Calculated properties

Calculations on a surface N atom (bonded to 2 H and Si, and to Cl of the adsorbate; donating an H bond to N; level with the adsorbate-free surface's top heavy atom) beside intact adsorbed ClF3 on (NH$_{2}$ + H)/Si(100)-(2×1) (one pair per dimer, all NH$_{2}$ on one side of the row) (coverage = 0.85/nm2) with r2SCAN ΔSCF on r2SCAN+rVV10 geometries (remark: at best metastable, as a reacted form is lower) yield a N 1s core ionization energy (relative to the vacuum level of the surface with no adsorbate, calibrated using one experimental peak) of 403.76 eV.